Computed values

Bi (space group Pnma), at 2 GPa by DFT (PBEsol) → average v_F 6.436 10⁵ m/s
MgSc2Fe (space group P4/mmm) by WC (remark: doubtful) → average v_F 3.173 10⁵ m/s
Rh2CuAl (space group P2/m) by DFT-LDA (remark: doubtful) → average v_F 4.092 10⁵ m/s
BaSrRhGe (space group R3m), (0001) in-plane biaxial strain of -1% by DFT (PBEsol) (remark: doubtful) → average v_F 2.022 10⁵ m/s
Mo2GaC (space group P-6m2), shear strain of +2.25% between the [1-100] and [11-20] directions by DFT-LDA → average v_F 3.602 10⁵ m/s
L12 FePd3, 2.5 GPa by WC (remark: doubtful) → average v_F 3.035 10⁵ m/s
AgInSTe (space group R3m) by DFT (PBEsol) (remark: doubtful) → average v_F 2.889 10⁵ m/s
RuPd3 (space group Pm-3m), using the FePd3 cell parameters by DFT-LDA (remark: doubtful) → average v_F 3.271 10⁵ m/s
titanium (space group P6/mmm), uniaxially strained by +0.5% along [0001] by optB88-vdW → average v_F 2.225 10⁵ m/s
MnFePtNi (space group Pmmm) by AM05 (remark: doubtful) → average v_F 2.677 10⁵ m/s
AgZnIn2 (space group R-3m) by r2SCAN meta-GGA (remark: doubtful) → average v_F 9.817 10⁵ m/s
CaZrPI (space group R3m) by sX-LDA → average v_F 1.595 10⁵ m/s
Fe2MnPd (space group Fm-3m), 10 GPa by DFT (PBEsol) → average v_F 1.769 10⁵ m/s, maximum spin magnetic moment on a single atom 2.535 μ_B
V2Cu (space group Fmmm), +2.4% biaxial strain in the (001) plane by TPSS → average v_F 3.245 10⁵ m/s
Re3Si (space group Fm-3m), using the Ti3Si cell parameters by optB86b-vdW (remark: doubtful) → average v_F 3.390 10⁵ m/s
LiZrPt2 (space group P4/mmm), on the lattice of LiNbPt2 by DFT-LDA (remark: doubtful) → average v_F 5.909 10⁵ m/s
yttrium monoantimonide (space group Pm-3m), using the LaSb cell parameters by vdW-DF-cx (remark: doubtful) → average v_F 3.385 10⁵ m/s
platinum monogermanide (space group P63/mmc) by r2SCAN meta-GGA (remark: doubtful) → average v_F 8.309 10⁵ m/s
BaSrIrMg (space group R3m), (0001) in-plane biaxial strain of -2.4% by DFT (PBEsol) (remark: doubtful) → average v_F 3.058 10⁵ m/s
VMnAl2 (space group P4/mmm) by OFR2 (remark: doubtful) → average v_F 2.883 10⁵ m/s
PtPdAgIn (space group Pmmm) by WC (remark: doubtful) → average v_F 5.800 10⁵ m/s
PtCu3 (space group Pm-3m), uniaxially strained by -3% along [110] by rVV10 (remark: doubtful) → average v_F 5.192 10⁵ m/s
PtMnO2 (space group R-3m), using the PtCoO2 cell parameters by r2SCAN meta-GGA (remark: doubtful) → average v_F 3.116 10⁵ m/s, spin polarization P close to the Fermi level 49.19 %
PTe (space group Cmcm) by SCAN+rVV10 (remark: doubtful) → average v_F 10.73 10⁵ m/s